Ba₂CeTiO₆ (P4/mmm, No. 123), at the lattice parameters of Ba₂CeZrO₆ / DFT (PBEsol) / mean nearest-neighbour (NN) spacing: 2.260 Å / avg. NN distance at the Ti site (6 neighbors): 2.057 Å
ZrSnSi₂O₈ (Pm, No. 6), at the lattice parameters of ZrTiSi₂O₈ / DFT (PBEsol) / mean nearest-neighbour (NN) spacing: 1.723 Å / avg. NN distance at the Sn site (4 neighbors): 1.927 Å
Pt₁₀Tl₂AsP (Pmmm, No. 47), -2.4% uniaxial deformation along [100], cell otherwise fixed / DFT (PBEsol) / mean nearest-neighbour (NN) spacing: 2.527 Å / shortest Pt–X distance (X in the first shell): 2.399 Å / d_max from Pt to its first coordination shell: 2.941 Å
KGe₃P₃ (Pmc2₁, No. 26), under biaxial strain of +2.4% in the (001) plane, other dimensions fixed / DFT (LDA) / mean nearest-neighbour (NN) spacing: 2.474 Å / shortest Ge–X distance (X in the first shell): 2.313 Å / d_max from Ge to its first coordination shell: 2.520 Å
ordered Ge₀.₂Si₀.₈C (P3m1, No. 156), at the lattice parameters of SnSi₄C₅ / DFT (PBE) / mean nearest-neighbour (NN) spacing: 1.951 Å / avg. NN distance at the Ge site (4 neighbors): 2.008 Å
Li₂BiCl₅ (I4/m, No. 87) / DFT (LDA) / mean nearest-neighbour (NN) spacing: 2.393 Å / unit-cell parameter c: 5.470 Å / avg. NN distance at the Cl site (2 neighbors): 2.376 Å
In₆P₅N (P31m, No. 157), at the lattice parameters of In₆As₅N / DFT (r2SCAN) / mean nearest-neighbour (NN) spacing: 2.457 Å / avg. NN distance at the P site (4 neighbors): 2.627 Å
Rh₃Si₂ (P3̄m1, No. 164), under biaxial strain of +2% in the (0001) plane, other dimensions fixed / DFT (r2SCAN) / mean nearest-neighbour (NN) spacing: 2.440 Å / shortest Si–X distance (X in the first shell): 2.413 Å / d_max from Si to its first coordination shell: 2.641 Å
HfSiO₄ (P2, No. 3), +4.5% [001]/[010] shear strain / DFT (PBEsol) / mean nearest-neighbour (NN) spacing: 1.710 Å / shortest O–X distance (X in the first shell): 1.617 Å / d_max from O to its first coordination shell: 1.938 Å
ScTaO₄ (P4̄m2, No. 115), at the lattice parameters of VTaO₄ / DFT (PBEsol) / mean nearest-neighbour (NN) spacing: 2.003 Å / avg. NN distance at the Sc site (4 neighbors): 2.033 Å
ScPb₂TaO₆ (Pmm2, No. 25), +2% uniaxial deformation along [001], cell otherwise fixed / DFT (PBE) / mean nearest-neighbour (NN) spacing: 2.058 Å / shortest Sc–X distance (X in the first shell): 2.004 Å / d_max from Sc to its first coordination shell: 2.361 Å
Li₃As (P6₃/mmc, No. 194), at the lattice parameters of Li₃Sb / DFT (PBE) / mean nearest-neighbour (NN) spacing: 2.729 Å / avg. NN distance at the As site (11 neighbors): 2.895 Å
Ni₃PtSi₄ (Pm, No. 6), +4.5% [100]/[010] shear strain / DFT (PBE) / mean nearest-neighbour (NN) spacing: 2.311 Å / shortest Si–X distance (X in the first shell): 2.260 Å / d_max from Si to its first coordination shell: 2.824 Å
In3P2As (P3m1), +2% biaxial strain in the (0001) plane, other dimensions held / DFT (LDA) / mean nearest-neighbour (NN) spacing: 2.568 Å / shortest In–X distance (X in the first shell): 2.547 Å / d_max from In to its first coordination shell: 2.635 Å
SnGeSb₄Se₈, atomically thin sheet / DFT (PBEsol) / mean nearest-neighbour (NN) spacing: 2.788 Å / distance between the outermost atomic planes: 10.20 Å / cell parameter a: 4.008 Å / length of lattice vector b: 6.968 Å / Se-site bond distance averaged over the first neighbor shell: 2.875 Å
CrSbS₃, atomically thin sheet, strained +1.2% along both in-plane axes / DFT (PBEsol) / mean nearest-neighbour (NN) spacing: 2.397 Å / distance between the outermost atomic planes: 6.128 Å / shortest S–X distance (X in the first shell): 2.207 Å / d_max from S to its first coordination shell: 2.633 Å
Ta₂O₅ (P1̄, No. 2), at the lattice parameters of V₂O₅ / DFT (PBEsol) / mean nearest-neighbour (NN) spacing: 1.815 Å / Ta-site bond distance averaged over the first neighbor shell: 1.885 Å
ordered WSe₁.₂₅Te₀.₇₅ (Cm, No. 8), +1.5% uniaxial deformation along [001], cell otherwise fixed / PBE+D3(BJ) / mean nearest-neighbour (NN) spacing: 2.586 Å / shortest Te–X distance (X in the first shell): 2.718 Å / d_max from Te to its first coordination shell: 2.735 Å
GeWO₅ (Pm, No. 6), at the lattice parameters of SnWO₅ / DFT (PBEsol) / mean nearest-neighbour (NN) spacing: 1.839 Å / avg. NN distance at the Ge site (5 neighbors): 2.003 Å
willemite-II Si3N4 (I-43d), +3% uniaxial strain along [001], other dimensions held / DFT (PBE) / mean nearest-neighbour (NN) spacing: 1.770 Å / shortest N–X distance (X in the first shell): 1.769 Å / d_max from N to its first coordination shell: 1.775 Å
SbB7N8 (Cm), +1.5% uniaxial strain along [010], other dimensions held / PBE+D3(BJ) / mean nearest-neighbour (NN) spacing: 1.488 Å / shortest B–X distance (X in the first shell): 1.430 Å / d_max from B to its first coordination shell: 1.488 Å
Ag₂InSn (P4/mmm, No. 123), under biaxial strain of +3% in the (001) plane, other dimensions fixed / DFT (PBEsol) / mean nearest-neighbour (NN) spacing: 3.096 Å / shortest Ag–X distance (X in the first shell): 3.096 Å / d_max from Ag to its first coordination shell: 3.192 Å
ordered W₀.₅Mo₀.₅Te₂ (Pm, No. 6), +3% [010]/[001] shear strain / rVV10 / mean nearest-neighbour (NN) spacing: 2.781 Å / shortest Mo–X distance (X in the first shell): 2.738 Å / d_max from Mo to its first coordination shell: 2.908 Å
ordered Ge₀.₉Si₀.₁ (I4̄m2, No. 119), +2.4% [001]/[100] shear strain / DFT (PBEsol) / mean nearest-neighbour (NN) spacing: 2.429 Å / shortest Ge–X distance (X in the first shell): 2.403 Å / d_max from Ge to its first coordination shell: 2.466 Å
Zn₂Sn₂P₃As (C2, No. 5), under biaxial strain of +2% in the (010) plane, other dimensions fixed / DFT (PBEsol) / mean nearest-neighbour (NN) spacing: 2.444 Å / shortest P–X distance (X in the first shell): 2.392 Å / d_max from P to its first coordination shell: 2.557 Å
In₂Ga₃AlAs₆ (P1, No. 1), under biaxial strain of +2.4% in the (001) plane, other dimensions fixed / DFT (r2SCAN) / mean nearest-neighbour (NN) spacing: 2.516 Å / shortest Ga–X distance (X in the first shell): 2.474 Å / d_max from Ga to its first coordination shell: 2.530 Å
ordered SnS₀.₅Se₀.₅ (R3̄m, No. 166), at the lattice parameters of Pb₂SSe / DFT (r2SCAN) / mean nearest-neighbour (NN) spacing: 3.019 Å / avg. NN distance at the Sn site (6 neighbors): 3.038 Å
VO₂ (Pnnm, No. 58), at the lattice parameters of MnO₂ / DFT (PBEsol) / mean nearest-neighbour (NN) spacing: 1.856 Å / avg. NN distance at the V site (6 neighbors): 1.874 Å
Sr₂ZrRuO₆ (C2/m, No. 12), +3% uniaxial deformation along [100], cell otherwise fixed / DFT (PBE) / mean nearest-neighbour (NN) spacing: 2.142 Å / shortest O–X distance (X in the first shell): 2.010 Å / d_max from O to its first coordination shell: 2.125 Å
CdMnS₂ (P3m1, No. 156), at the lattice parameters of CdZnS₂ / DFT (PBEsol) / mean nearest-neighbour (NN) spacing: 2.384 Å / avg. NN distance at the Mn site (4 neighbors): 2.373 Å
TiPtS₃Se, atomically thin sheet, at the lattice parameters of SnPtS₃Se / DFT (PBE) / mean nearest-neighbour (NN) spacing: 2.423 Å / distance between the outermost atomic planes: 2.795 Å / avg. NN distance at the Ti site (6 neighbors): 2.532 Å
NbC (P6̄m2, No. 187), at the lattice parameters of NbN / DFT (PBEsol) / mean nearest-neighbour (NN) spacing: 2.216 Å / avg. NN distance at the C site (6 neighbors): 2.216 Å